Calculated properties

In₂PSb in #156, neutral antimony vacancy defect (site 1 of 3), 36-site supercell, all Δμ = 0 relative to the elemental phases
functional: MACE-MPA-0+D3(BJ) (machine-learned potential)
formation enthalpy: 1.00 eV

Zr₆RhSb₂ in #157, neutral zirconium vacancy defect (13-fold site), 27-site supercell, all Δμ = 0 relative to the elemental phases
functional: PET-OMat-S (machine-learned potential)
formation enthalpy: 2.48 eV

TaNbFe₂B₂ in #38, neutral tantalum vacancy defect, 30-site supercell, all Δμ = 0 relative to the elemental phases
functional: PBEsol
formation enthalpy: 5.07 eV

Zr3Ni4Sb2As2 in Fmm2, neutral As-on-Sb antisite, 33-atom cell, from the pure elements
functional: MACE-MPA-0 (machine-learned potential)
formation enthalpy: -0.22 eV

Ti₂WMoTe₈ in #25, neutral tellurium vacancy defect (next to 1 Mo and 2 Ti), 24-site supercell, all Δμ = 0 relative to the elemental phases
functional: optB88-vdW
remark: doubtful: it includes the strain energy of another functional's geometry
formation enthalpy: 1.40 eV

FeAl in #74, neutral aluminum vacancy defect, 36-site supercell, μ_Fe at the Fe-rich limit
functional: PBEsol
formation enthalpy: 2.01 eV

YAu2Al4Si in P4/nmm, neutral Au-on-Si antisite, 32-atom cell, from the pure elements
functional: r2SCAN+SOC
remark: doubtful: it includes the strain energy of another functional's geometry
formation enthalpy: -0.50 eV

AuI in C2/m, neutral Au vacancy (site 2 of 2), 32-atom cell, I-rich
functional: r2SCAN+D3(BJ)
remark: doubtful: it relaxed to a cell whose proportions differ from the given one's by over 8%
formation enthalpy: -0.29 eV

SrPt₃Ga₂ in #191, neutral gallium antisite on the platinum site, 36-site supercell, all Δμ = 0 relative to the elemental phases
functional: r2SCAN+SOC
remark: doubtful: it includes the strain energy of another functional's geometry
formation enthalpy: 1.51 eV

Hf2Ga2Al in Fdd2, neutral N interstitial, 30-atom cell, from the pure elements
functional: HSE06
remark: doubtful: it includes the strain energy of another functional's geometry
formation enthalpy: -0.36 eV

BaAg₂SiSTe₃ in #1, neutral sulfur antisite on the silicon site, 32-site supercell, all Δμ = 0 relative to the elemental phases
functional: LDA
remark: doubtful: it includes the strain energy of another functional's geometry
formation enthalpy: 1.82 eV

Pd₃CuZn in #63, neutral zinc vacancy defect, 30-site supercell, all Δμ = 0 relative to the elemental phases
functional: optPBE-vdW
remark: doubtful: it includes the strain energy of another functional's geometry
formation enthalpy: 2.06 eV

Tl₂PdClBr₃ in #38, neutral bromine vacancy defect (site 2 of 2), 28-site supercell, all Δμ = 0 relative to the elemental phases
functional: SCAN
remark: doubtful: it includes the strain energy of another functional's geometry
formation enthalpy: 2.14 eV

YZnAsO in #166, neutral yttrium vacancy defect, 32-site supercell, all Δμ = 0 relative to the elemental phases
functional: MACE-MPA-0 (machine-learned potential)
formation enthalpy: 5.38 eV

Y₅ScSb₆ in #12, neutral yttrium vacancy defect (site 1 of 3), 36-site supercell, all Δμ = 0 relative to the elemental phases
functional: r2SCAN
formation enthalpy: 5.20 eV

YAuAgAl in #216, neutral gold antisite on the aluminum site, 32-site supercell, all Δμ = 0 relative to the elemental phases
functional: TPSS
remark: doubtful: it includes the strain energy of another functional's geometry
formation enthalpy: 0.10 eV